{"formula": "Li3Sn", "sg": "Fm-3m", "xc": "LDA", "density of states within about 0.2 eV of the Fermi level [states/eV per atom]": 0.309, "mean Fermi velocity [10⁵ m/s]": 8.384, "shear modulus (Hill average) [GPa]": 22.77, "Young's modulus (Hill average) [GPa]": 55.81, "elastic constant C11 [GPa]": 46.20, "elastic constant C12 [GPa]": 27.73}
{"formula": "trigonal O6PbSrTe", "sg": "P312", "xc": "PBEsol", "lowest optical phonon at the zone centre (negative if imaginary) [cm⁻¹]": 86.41, "mean electronic relative permittivity": 3.946, "long-wavelength refractive index (mean over directions)": 1.986}
{"formula": "cubic CaMnO3", "sg": "Pm-3m", "experiment": "CaMnO3 (perovskite, Pnma): ordered moment = 2.7 μB (for Mn, 97% of Mn as Mn4+)", "xc": "r²SCAN+rVV10", "remark": "not the ground state", "largest spin moment on one atom [μB]": 2.498}
{"formula": "monoclinic GeS4Se4Sn3", "sg": "P2/m", "xc": "r²SCAN+D3(BJ)", "hole mass (harmonic mean over directions) [m_e]": 0.558}
{"formula": "PtNi5Si6", "sg": "Pmm2", "xc": "mBEEF", "volume [Å³ per atom]": 11.7}
{"formula": "hexagonal Al3Pd2Y", "sg": "P6/mmm", "xc": "r2SCAN", "energy of formation [eV per atom]": -0.92}
{"formula": "Hg3Zn5S6Te2", "sg": "P3m1", "xc": "vdW-DF2", "remark": "doubtful: it includes the strain energy of another functional's geometry", "energy of formation [eV per atom]": -0.41}
{"formula": "Sc2Ni2Zn", "sg": "Immm", "case": "at 2 GPa", "xc": "PBEsol", "volume [Å³ per atom]": 15.1}
{"formula": "tetragonal AgAl2NaTe4", "sg": "I-4", "xc": "r2SCAN", "energy of formation [eV per atom]": -0.62}
{"formula": "YLuIn2Al4", "sg": "P4/mmm", "xc": "HSE06", "remark": "without LO-TO splitting", "top optical phonon [cm⁻¹]": 274}
{"formula": "cubic CuPo", "sg": "F-43m", "xc": "optB88-vdW", "volume [Å³ per atom]": 29.5}
{"formula": "orthorhombic Cr3Rh13", "sg": "Amm2", "xc": "PET-OMat-S (machine-learned potential)", "bulk modulus [GPa]": 206}